crystal	theory	result
ZnGeAs₂(100) on Ga₂AsP(001) [zincblende (100)], lattice match 3	r²SCAN+rVV10	shortest distance across 2.38 Å
P6/mmm LaGa2(10-11) on Pmc21 ScAlN2(110) [wurtzite (10-10)]	r²SCAN+rVV10	shortest distance across 2.05 Å; interface dipole 1.02 eV
Pt₂Si(112) on cubic La₂O₃(110)	r²SCAN+rVV10	shortest distance across 1.64 Å; interface dipole 2.47 eV
ErAs(100) on Li₂Te(111)	r²SCAN+rVV10	shortest distance across 2.55 Å; interface dipole 0.72 eV